DFT results

Calculations on InGaS2 (indium gallium sulfide) (space group R3m) with PBE+D4 yield a heat of formation of -0.62 eV per atom.
Calculations on ZrTiSi4 (zirconium titanium silicide) (space group Amm2) with DFT (PBE) yield a DOS within ~0.2 eV of E_F of 0.237 states/eV per atom.
With DFT (LDA), we obtain for ZrCuPb2 (space group P4/nmm) (+1.2% biaxial strain in the (001) plane) a DOS within ~0.2 eV of E_F of 0.506 states/eV per atom.
Calculations on TaNbSSe3 (space group P3m1) (+3% equibiaxial strain in (0001), other strain components zero) with PBE+D3(BJ) yield an average distance from each atom to its closest neighbor of 2.575 Å, a d_min(S–first shell) of 2.496 Å and a longest S–neighbour distance in the first coordination sphere of 2.497 Å.
Calculations on Sc5YN6 (space group C2/m) with DFT (PBEsol) yield a volume per atom of 11.7 Å³ per atom.
Calculations on an isolated sheet of SnS2 (tin sulfide) (both in-plane lattice constants changed by +3%) with rSCAN yield an electron affinity of 5.37 eV.
Measurements on BN (hexagonal, P63/mmc) at ambient pressure find a band gap of 5.9 eV (direct). With GW (G0W0@PBE), we obtain for hexagonal BN (P = 4.5 GPa) a calculated E_gap of 4.51 eV.
With DFT (PBEsol), we obtain for GaAlAs2 (gallium aluminum arsenide) (space group R3m) (-2.4% (0001) biaxial strain) a total energy per atom referenced to zero strain of 13.92 meV atom⁻¹ and a mean in-plane stress (negative in compression) of -4.150 GPa.
With DFT (LDA), we obtain for GeAs2S2Te2 (space group I-4m2) (same cell size and shape as GeSb2S2Te2) a DOS within ~0.2 eV of E_F of 0.616 states/eV per atom.
With DFT (PBE), we obtain for Al3SbAs2 (space group P3m1) an electron effective mass m* of 0.09 m₀.
Calculations on ScB3N4 (space group P-43m) (same cell size and shape as AlB3N4) with DFT (PBEsol) yield a calculated E_gap of 2.75 eV.
Calculations on BaCrO2 (barium chromium oxide) (space group P4/mmm) (same cell size and shape as SrCrO2) with DFT (PBE) yield a DOS within ~0.4 eV of E_F of 0.303 states/eV per atom and a maximum site-projected spin moment of 2.984 μ_B.
Calculations on BiLaO3 (space group R3c) (at 5 GPa) with DFT (PBEsol) yield a stiffness matrix element C33 of 89.82 GPa, a stiffness matrix element C44 of 24.26 GPa, a ν_H of 0.386, an isotropic aggregate V_P of 3.951 km/s, a S-wave velocity of the polycrystalline material of 1.701 km/s and an elastic-constant Debye temperature T_D of 229.5 K.
Calculations on GaAlNP (space group P3m1) with SCAN (remark: doubtful: it includes the strain energy of another functional's geometry) yield a heat of formation of -0.61 eV per atom.
With DFT (PBEsol), we obtain for CsCl-type LiAg (space group Pm-3m) (remark: without LO-TO splitting) a maximum zone-center phonon frequency (no LO-TO splitting) of 340 cm⁻¹.
Calculations on MnNiF4 (space group Cmmm) (-2.4% uniaxial strain along [100]) with DFT (PBEsol) yield a unit-cell parameter a of 6.537 Å, a cell parameter along the b axis of 6.732 Å, a unit-cell parameter c of 3.196 Å, a calculated density of 4.478 g/cc, an average distance from each atom to its closest neighbor of 2.009 Å and a d_min(Ni–first shell) of 1.999 Å.
With DFT (PBEsol), we obtain for Ba2Ca3As2O2 (space group I4/mmm) a harmonic mean of the directional hole effective masses of 0.839 m₀, a Voigt–Reuss–Hill shear modulus of 29.32 GPa, a Young's modulus E in the Hill approximation of 73.19 GPa, a stiffness matrix element C11 of 103.5 GPa and a stiffness matrix element C12 of 43.80 GPa.
With DFT (PBEsol), we obtain for CdHgSTe (space group P3m1) (+1% (0001) biaxial strain) a lowest zone-center optical phonon frequency (negative if imaginary) of 23.18 cm⁻¹.
With DFT (PBEsol), we obtain for TiSSe (space group P6_3mc) (remark: doubtful) a DOS within ~0.4 eV of E_F of 0.386 states/eV per atom.
With PET-OMat-S (machine-learned potential), we obtain for EuBi3 (space group P4/mmm) (-1.5% biaxial strain in the (001) plane) a total energy per atom referenced to zero strain of 3.028 meV atom⁻¹ and a mean in-plane stress (negative in compression) of -1.102 GPa.
With DFT (PBEsol), we obtain for WC-type NbN (space group P-6m2) (+2% (0001) biaxial strain) (remark: without LO-TO splitting) a maximum zone-center phonon frequency (no LO-TO splitting) of 524 cm⁻¹.
With PBEsol+D3, we obtain for ZnGa6SiN8 (space group Pm) (P = 3 GPa) a calculated E_g^dir of 1.721 eV.
With DFT (PBEsol), we obtain for Y2InGaS6 (yttrium indium gallium sulfide) (space group P-6m2) a volume per atom of 23.2 Å³ per atom.
With DFT (PBEsol), we obtain for TiGeO4 (space group P2_1/c) a calculated E_gap of 1.45 eV.
Calculations on Ba2Mn2Sb2O (space group P6_3/mmc) (+2% (0001) biaxial strain) with hybrid DFT (HSE06) yield a net magnetic moment μ of 1.43 μB/atom.
With MS2, we obtain for an isolated sheet of AlN (aluminum nitride) an ionization potential (IP) of 5.42 eV.
With DFT (r2SCAN), we obtain for PbAl2ZrO6 (space group P4/mmm) an electron effective mass m* of 0.75 m₀.
With PBEsol0, we obtain for YScAl4N6 (yttrium scandium aluminum nitride) (space group Cm) a calculated E_gap of 4.43 eV.
Measurements on unstrained MnRh2Ge (L2_1, Fm-3m) find a saturation moment per atom of 1.07 μB. Calculations on MnRh2Ge (space group Fm-3m) (on the lattice of MnCo2Ge) with DFT (PBE) yield a net magnetic moment μ of 1.11 μB/atom.
Calculations on BaSrHf2O6 (barium strontium hafnium oxide) (space group P4/mmm) (sheared by +1.2% between the [110] and [001] axes) with DFT (r2SCAN) (remark: doubtful) yield a harmonic mean of the directional hole effective masses of 1.258 m₀.
With HSEsol, we obtain for an isolated sheet of GeO a calculated E_gap of 3.17 eV.
With PET-OMat-S (machine-learned potential), we obtain for Na2Ba2H3F3 (space group P-4m2) (P = 6 GPa) a volume per atom of 14.0 Å³ per atom.